When an O atom (bonded to 1 In, 1 Ga and 1 Zn at 1.83 to 2.17 Å) in amorphous InGaZnO4 (cooled at 270 K/ps) (defect-free, quenched sample 1) is calculated with LAK on r2SCAN geometries (remark: such values missed their lab check; a learned potential made the glass), the ¹⁷O quadrupolar coupling constant C_Q is 3.56 MHz.